PBEsol + Landauer transport run on P solute at the Σ5 (310)[001] STGB in bcc W, interstitial solute, N/A = 6.3 nm⁻² (remark: the same calculation in r2SCAN missed its lab check on pure metals' clean boundaries; the solute changed the boundary's structure; may not be converged) finished: specific resistance added to the clean boundary's = 0.41 fΩ m², specific resistance = 1.44 fΩ m², mean electron reflection probability = 57.7 %, Landauer conductance per area = 0.4017 ×10¹⁵ S/m²
r2SCAN + Landauer transport run on high-Σ asymmetric grain boundary in fcc Ir (Σ75, 52.2°, planes (3 -4 0)/(2 -11 10)) with interstitial C, rank 113 among 160 sites, lowest MLIP energy first, solute density 0.9 nm⁻² (remark: this method missed its lab check on pure metals' clean boundaries) finished: specific resistance added to the clean boundary's = 0.058 fΩ m², specific resistance = 0.645 fΩ m², mean electron reflection probability (incident from the (3 -4 0) grain) = 56.9 %, mean electron reflection probability (incident from the (2 -11 10) grain) = 56.3 %, Landauer conductance per area = 0.8784 ×10¹⁵ S/m²
r2SCAN + Landauer transport run on Ni-decorated Σ3(111)/[1-10] coherent twin GB in fcc-Cu, occupying Cu lattice sites, 6.02 solutes per nm² (remark: this method missed its lab check on pure metals' clean boundaries; the solute hardly binds there; the solute's site lies off the boundary plane; may not be converged) finished: specific resistance added to the clean boundary's = 0.139 fΩ m², specific resistance = 0.164 fΩ m², mean electron reflection probability = 15.5 %, Landauer conductance per area = 0.9429 ×10¹⁵ S/m²
LAK + Landauer transport run on Ag solute at the fcc Rh Σ5 (001) twist boundary, occupying Rh lattice sites, 1.38 solutes per nm² (remark: the same calculation in r2SCAN missed its lab check on pure metals' clean boundaries; may not be converged) finished: specific resistance added to the clean boundary's = 0.043 fΩ m², specific resistance = 0.418 fΩ m², mean electron reflection probability = 50.1 %, Landauer conductance per area = 1.199 ×10¹⁵ S/m²
r2SCAN + Landauer transport run on interstitial F at the Σ3 (111)[1-10] symmetric tilt grain boundary in CsCl-type NiAl, 1.76 solute atoms per nm² (remark: this method missed its lab check on pure metals' clean boundaries; may not be converged) finished: specific resistance added to the clean boundary's = 0.363 fΩ m², specific resistance = 1.06 fΩ m², Landauer conductance per area = 0.5028 ×10¹⁵ S/m²